Computed values

DFT (PBEsol) predicts that Ti substituting for Mo (site 1 of 4) in trigonal Mo2Ru3Co2 [P3m1] (with 25% titanium) has a lattice parameter a of 2.698 angstrom, a lattice constant c of 29.32 angstrom, an average distance from the dopant site to its 12 nearest neighbors of 2.670 angstrom and a change in average atomic volume of -0.020 %.

DFT (PBEsol) gives Ga2Al3As5 [Cm] a volume of 22.8 Å³/atom.